DFT results

Q: What does DD-r2SCAN give for C on Si's site next to interstitial O in 4H-SiC (P63mc) (in its lowest form at each charge) (remark: not checked against measurements)?
A: The lowest principal value of the elastic dipole (positive if it expands the crystal) (charge 0) is -12.6 eV, the middle principal value of the elastic dipole (positive if it expands the crystal) (charge 0) is -6.7 eV and the highest principal value of the elastic dipole (positive if it expands the crystal) (charge 0) is 15.8 eV.

Task: estimate the r2SCAN result for body-centred cubic tungsten (110) surface carrying one carbon adatom per surface cell (periodic surface cell of 114 Å²).
Answer: mean W-C bond length between added atoms and the substrate 2.20 Å

Q: What does transition-state theory on r2SCAN+rVV10 give for the reaction C2H5O* + H2 → C2H6O + H* at a full inhibitor layer of iodoethane (bound by EtI + H* → C2H5* + HI; 4.5 per nm²) on amorphous Al2O3 surface bearing 7.2 OH groups per nm² (at a gas pressure of 10 Pa, in a 1.11 nm² simulation cell) (remark: this method missed its lab check on layers' densities and losses; one patch of a glass that a learned potential made; the slab has a lower form)?
A: The Arrhenius activation energy of desorption of the gaseous product (250 °C) is 0.57 eV, the log10 of the prefactor of desorption of the gaseous product in s⁻¹ (250 °C) is 18.2 and the log10 of the rate constant of desorption of the gaseous product in s⁻¹ (250 °C) is 12.8.

Task: estimate the r2SCAN+rVV10 result for wurtzite GaN co-doped with Zn (4.17% of cation sites) and Ta (2.08% of cation sites) (fully relaxed, single Ga45Zn2TaN48 SQS, single domain) (remark: not checked against measurements).
Answer: elastic constant C11 352 GPa, elastic constant C12 136 GPa, elastic constant C13 101 GPa, elastic constant C33 385 GPa and elastic constant C44 93 GPa

Task: estimate the r2SCAN result for a Zn atom (bonded to 4 O; 3.51 Å from the defect) at interstitial H (charge -1; as H on metal; nearest metals Ga at 1.6 Å, Ga at 2.5 Å, In at 2.7 Å, Ga at 2.9 Å and Ga at 3.4 Å) in amorphous In-Ga-Zn-O (In:Ga:Zn = 1:4:1) (remark: not checked against measurements; a learned potential made the glass; usually not the lowest form at this charge; without the cell's charged background, about 0.2 eV higher per unit of positive charge; with the core hole its sign may differ).
Answer: initial-state Zn 1s binding-energy shift (relative to its element's mean in the defect-free film) -0.01 eV and initial-state Zn 1s binding-energy shift (relative to the same atom without the defect) -0.40 eV

Q: What does TASK give for interstitial H in the GeO2/Ge(001) interface region (site in a-GeO2 at 0.8 Å from interface no. 1, coordinated by 1 O in the +1 state and by 1 O in the -1 state) (remark: one site in one model; one charge is only metastable; the H stays a proton, with its electrons on the stack's own atoms; the same calculation in HSE06 missed its lab check)?
A: The transition level above valence band of Ge (+1/0) is 0.77 eV.

Task: estimate the r2SCAN-D4//ωB97X-D3(BJ) result for the dissociative (e,2e) reaction of gas-phase PH(CF3) leading to atomic H and rearranged P(CF3)⁺ (remark: not checked against measurements).
Answer: thermochemical threshold energy at 0 K 11.35 eV

Task: estimate the binary-encounter-Bethe (BEB) theory on Hartree-Fock orbitals with an ωB97M-V threshold result for gaseous Zr(NMe2)2(OH)2 (name: bis(dimethylamido)dihydroxozirconium) (remark: not checked against measurements; Hartree-Fock's electronic state may differ from DFT's).
Answer: total electron-impact ionization cross section at 50 eV 21.3 Å², total electron-impact ionization cross section at 70 eV 23.0 Å², total electron-impact ionization cross section at 100 eV 22.8 Å², total electron-impact ionization cross section at 200 eV 18.6 Å², total electron-impact ionization cross section at 500 eV 11.1 Å² and total electron-impact ionization cross section at 1000 eV 6.79 Å²

Task: estimate the r2SCAN+rVV10 result for wurtzite AlN co-doped with Ca (8.33% of cation sites) and Ti (8.33% of cation sites) (film orientation (0001), -1% biaxial strain, Al40Ca4Ti4N48 simulation cell, one quasi-random structure) (remark: this method missed its lab check).
Answer: optical permittivity perpendicular to c 4.70 and optical permittivity along c 4.99

Q: What does PBE0-D3(BJ)//ωB97X-D3(BJ) give for the gas-phase ion-pair formation e⁻ + tfac → CH3C(O)CHCCF3⁺ (as loosely held pieces) + O⁻ + e⁻ (parent molecule: the neutral radical of the trifluoroacetylacetonato ligand) (remark: not checked against measurements)?
A: The thermochemical threshold energy at 0 K is 12.00 eV.

Task: estimate the RPBE//rev-vdW-DF2 result for the decomposition of adsorbed SiH2I2 to adsorbed SiH2I and adsorbed I on silicon-terminated tetragonal MoSi2(112) with 16.9 extra silicon atoms preadsorbed per square nanometer (slab cell with a surface area of 1.24 nm²) (remark: the surface itself rearranges; the layer rearranges into a lower form than its reference; the layer has a lower arrangement that the search missed; counts from the reactant's rearranged layer).
Answer: reverse activation barrier from the separately adsorbed products 1.82 eV

Task: estimate the r2SCAN+rVV10 result for single Nb atom on freestanding single-vacancy (SV) graphene, one C atom removed (landing site, 71 atoms in the sheet supercell).
Answer: work function (on the atom's side) 3.49 eV

Q: What does ωB97M-V//ωB97X-D3(BJ) give for gaseous CoS (name: cobalt monosulfide) (remark: not checked against measurements)?
A: The vertical ionization energy is 8.38 eV, the adiabatic ionization energy is 8.35 eV and the vertical electron affinity is 1.58 eV.

Task: estimate the binary-encounter-Bethe (BEB) theory on Hartree-Fock orbitals with an ωB97M-V threshold result for gaseous SnCl2(NH3) (name: amminedichlorotin) (remark: not checked against measurements).
Answer: electron-impact ionization rate coefficient (Maxwellian electrons, kT = 2 eV) 4.7e-16 m³/s, electron-impact ionization rate coefficient (Maxwellian electrons, kT = 3 eV) 3.6e-15 m³/s, electron-impact ionization rate coefficient (Maxwellian electrons, kT = 5 eV) 2.2e-14 m³/s and electron-impact ionization rate coefficient (Maxwellian electrons, kT = 10 eV) 1e-13 m³/s

Q: What does optB88-vdW//r2SCAN+rVV10 give for the reaction O-H* + MoOF4 → O-MoF4(OH)* on OH-terminated wz-CoO(0001), 5.7 bridge-bonded OH per nm², a model for cobalt's native oxide (in-plane cell area 1.40 nm²) (remark: r2SCAN+rVV10 missed its lab check on barriers; a higher saddle may lie on the way; includes a rearrangement of the surface; other bonds change too; this method nearly closes the oxide's gap)?
A: The activation barrier (from the adsorbed state) is 1.19 eV.

Task: estimate the r2SCAN+rVV10 result for atomic F adsorbed on fluorinated MgO(111), with 13.1 bridging F per nm² (adsorbate density 1.09 nm^-2) (remark: not checked against measurements; the gap nearly closes, so it's sensitive to the cell and method; a bond of the surface opens).
Answer: adsorption energy (negative if bound) -0.63 eV and adsorption energy (against half a free F2 molecule) 0.23 eV

Q: What does r2SCAN give for an O atom (bonded to 3 In; 3.35 Å from the defect) at an O vacancy holding one H (charge -1; as H on metal; the missing O was bonded to 3 In and 1 Ga; nearest metals In at 1.6 Å, In at 1.7 Å, In at 2.5 Å, In at 3.3 Å and In at 3.4 Å) in amorphous In-Ga-Zn oxide (In:Ga:Zn = 4:1:1) (remark: such values missed their lab check; a learned potential made the glass; it may ionize in a larger cell; metals trap two of the electrons, and in HSE06 such forms are almost never as stable as charge +1)?
A: The quadrupole coupling C_Q of ¹⁷O is 5.24 MHz and the field-gradient asymmetry η is 0.26.

Q: What does HSE06 give for interstitial Y in diamond cubic Si (Fd-3m) (charge +2, spin 1/2, about C3v symmetry, nucleus: Si with 4 Si at 2.31 to 2.35 Å, 4.86 Å from the atom with the most spin) (remark: the isotropic part lacks core polarization)?
A: The principal ²⁹Si hyperfine value (smallest in size) is -14.4 MHz, the principal ²⁹Si hyperfine value (middle in size) is -14.9 MHz and the principal ²⁹Si hyperfine value (largest in size) is -14.9 MHz.

Q: What does ωB97M-V//ωB97X-D3(BJ) give for the gas-phase ion-pair formation e⁻ + Zr(SiH3)(OMe)3 → Zr(OMe)3⁺ + SiH3⁻ + e⁻ (remark: not checked against measurements)?
A: The thermochemical threshold energy at 0 K is 7.11 eV.

Q: What does CCSD(T)//PBE0-D3(BJ) give for the gas-phase reaction SiCl(NH2)3 → SiCl(NH2)2 + NH2 (remark: not checked against measurements)?
A: The bond dissociation enthalpy at 298 K is 466.8 kJ/mol.

Task: estimate the ωB97M-V//ωB97X-D3(BJ) result for bond cleavage in isolated Fe(CO)2⁻ giving Fe(CO)⁻ + CO (remark: not checked against measurements; the double hybrid and the other functionals disagree; a ground state's spin is unsure; spin-contaminated).
Answer: dissociation energy at 0 K 1.35 eV

Q: What does PBE0-D3(BJ) give for the gas-phase reaction ZrCl3(NEtMe) → ZrCl3(NHMe) + C2H4?
A: The magnitude of the transition state's imaginary frequency is 1728 cm-1, the C-H distance in the transition state (breaking bond) is 1.294 Å, the N-C distance in the transition state (breaking bond) is 2.265 Å and the N-H distance in the transition state (forming bond) is 1.522 Å.

Task: estimate the r2SCAN+rVV10 result for cubic zinc-blende AlN with 8.33% of the cations substituted by B (σ = 0, single SQS configuration, Al44B4N48) (remark: not checked against measurements).
Answer: energy relative to the wurtzite phase 55.1 meV per formula unit

Q: What does r2SCAN give for interstitial O (O_i) diffusion in hexagonal Pd2Si (P-62m, #189) (highest saddle point on the [001] migration path, O adjacent to 1 Si)?
A: The shortest O-Si distance is 1.60 Å, the distance of O from the nearest ideal Si site is 1.11 Å and the length of O's hop is 1.51 Å.